Simulation summary

According to HSE06, C on O's site next to Si on Hf's site in monoclinic HfO2 [P21/c] (charge +3, spin 1/2, on the O site with 3 Hf at a mean 2.08 Å, about C1 symmetry, nucleus: Hf with 7 O at 2.02 to 2.32 Å, 3.35 Å from the atom with the most spin) (remark: the isotropic part lacks core polarization) has an isotropic hyperfine coupling constant of ¹⁷⁷Hf of 10.0 MHz and an axial part (A∥ − A_iso)/2 of the ¹⁷⁷Hf hyperfine tensor of 0.83 MHz.